Relaxed structures from a DFT study of the reaction AlH3(N(CH3)3)* → AlH2(N(CH3)3)* + H* on Al-terminated RuAl(100) precovered with 13.0 F per nm²

They can include metastable forms and reference structures, such as a clean host or a free molecule. Learned potentials proposed many of the starting structures, and made any amorphous part.

A slab (Al48F14Ru36), relaxed in rev-vdW-DF2 with the first 48 atoms held:
98
Lattice="10.7907 0 0 -4.1503 9.9606 0 0 0 27.5" pbc="T T F"
Al 0 0 6
Al 4.15 0.83 6
Al 8.3 1.66 6
Al 1.66 2.49 6
Al 5.81 3.32 6
Al -0.83 4.15 6
Al 3.32 4.98 6
Al 7.471 5.81 6
Al 0.83 6.64 6
Al 4.98 7.471 6
Al -1.66 8.3 6
Al 2.49 9.131 6
Ru 2.075 0.415 7.496
Ru 6.225 1.245 7.496
Ru -0.415 2.075 7.496
Ru 3.735 2.905 7.496
Ru 7.886 3.735 7.496
Ru 1.245 4.565 7.496
Ru 5.395 5.395 7.496
Ru -1.245 6.225 7.496
Ru 2.905 7.056 7.496
Ru 7.055 7.886 7.496
Ru 0.415 8.716 7.496
Ru 4.565 9.546 7.496
Al 0 0 8.993
Al 4.15 0.83 8.993
Al 8.3 1.66 8.993
Al 1.66 2.49 8.993
Al 5.81 3.32 8.993
Al -0.83 4.15 8.993
Al 3.32 4.98 8.993
Al 7.471 5.81 8.993
Al 0.83 6.64 8.993
Al 4.98 7.471 8.993
Al -1.66 8.3 8.993
Al 2.49 9.131 8.993
Ru 2.075 0.415 10.489
Ru 6.225 1.245 10.489
Ru -0.415 2.075 10.489
Ru 3.735 2.905 10.489
Ru 7.886 3.735 10.489
Ru 1.245 4.565 10.489
Ru 5.395 5.395 10.489
Ru -1.245 6.225 10.489
Ru 2.905 7.056 10.489
Ru 7.055 7.886 10.489
Ru 0.415 8.716 10.489
Ru 4.565 9.546 10.489
Al 1.611 2.449 11.924
Al 3.332 5.024 11.918
Al -1.624 8.325 11.947
Al 4.127 0.868 12.009
Al 8.259 1.637 12.008
Al 5.764 3.305 11.992
Al -0.825 4.135 12.029
Al 7.476 5.785 11.97
Al 0.867 6.621 12.003
Al 5.031 7.507 11.981
Al 2.519 9.162 12.004
Al 6.623 9.928 11.956
Ru 5.377 5.457 13.447
Ru 0.432 8.718 13.437
Ru 2.002 0.396 13.477
Ru -0.423 1.986 13.493
Ru 3.535 3.028 13.467
Ru 7.838 3.716 13.478
Ru 1.344 4.482 13.479
Ru -1.241 6.275 13.46
Ru 2.991 7.071 13.48
Ru 7.186 7.866 13.478
Ru 4.618 9.525 13.53
Ru 6.129 1.259 13.602
Al 5.687 3.38 14.85
Al 2.495 9.14 14.94
Al 3.984 0.981 14.998
Al 8.245 1.661 14.953
Al -0.862 4.129 14.981
Al 7.609 5.696 15.026
Al 0.932 6.572 14.979
Al 3.506 5.204 15.337
Al 5.273 7.389 15.259
Al -1.245 8.377 15.323
Al -3.947 9.693 15.312
Al 1.332 2.316 15.36
F 2.889 2.146 16.229
F -1.983 4.912 16.239
F 1.941 5.569 16.235
F 0.3 3.538 16.29
F 4.702 4.044 16.274
F 6.631 6.429 16.304
F -0.199 7.18 16.301
F -2.663 8.637 16.349
F 5.579 8.845 16.329
F -0.346 9.731 16.31
F 4.162 6.567 16.404
F 0.54 1.054 16.469
F 8.351 1.848 16.618
F 2.436 8.902 16.597
